First-principles data

Q: What does HISS give for Hg1 Se3 Te1 Zn3 in Pmm2?
A: The electron effective mass is 0.12 m_e.

Task: estimate the GGA-PBEsol result for Ge1 Li2 S4 Sn1 in I-42m.
Answer: electron effective mass 0.28 m_e